Ba2FeVO6 (Pmm2), -1.5% biaxial strain in the (100) plane; PBEsol; net spin moment: 0.37 μ_B/atom
tetragonal CoPd2NiAl4 intermetallic (I4mm); r2SCAN+rVV10; net spin moment: 0.19 μ_B/atom
orthorhombic Ni2Mn3O8 (nickel manganese oxide) (Cmce); r2SCAN; net spin moment: 0.39 μ_B/atom
cubic FePtMn2 intermetallic (F-43m); PBEsol; net spin moment: 1.88 μ_B/atom